Within SG4, orthorhombic Y3Sc2AlN6 in Cmmm, No. 65 is found to have an E_form of -1.55 eV per atom.
Within DFT-r2SCAN, monoclinic La3Lu3Bi2O6 in Cm, No. 8 is found to have an effective mass of electrons of 2.43 m₀.